DFT results

| Crystal | Space group | System | Method | Remark | Theoretical band gap Eg [eV] | lab value |
|---|---|---|---|---|---|---|
| TiTa2Mo3 | P4/mmm | - | HSE06 | - | 0.00 | - |
| corundum V2O3 | - | -2% biaxial strain in the (11-20) plane | HSE06 | doubtful: it relaxed to a cell whose proportions differ from the given one's by over 8% | 1.14 | unstrained V2O3 (phase not stated): band gap 0.66 eV (70 K) |
| Ti2TaAu | Ama2 | - | r2SCAN | - | 0.00 | - |
| Al2TeSe4 | I4/m | -1% uniaxial strain along [110] | SOGGA | doubtful: the k-points may have missed a band edge, or a crossing of bands | 1.40 | - |